At the vdW-DF-cx level, TiV<sub>2</sub>C<sub>2</sub>N (C2) (remark: doubtful: it includes the strain energy of another functional's geometry) shows a ΔH<sub>mix</sub> relative to Ti<sub>3</sub>C<sub>2</sub>N (Immm) and V<sub>3</sub>C<sub>2</sub>N (Immm) of 11.36 meV atom⁻¹. At the HSE03 level, Ti2VC2N (C2/m) (remark: doubtful: the cell and its end members may not have kept one structure) shows a ΔH<sub>mix</sub> relative to Ti<sub>3</sub>C<sub>2</sub>N (Immm) and V<sub>3</sub>C<sub>2</sub>N (Immm) of 16.96 meV atom⁻¹.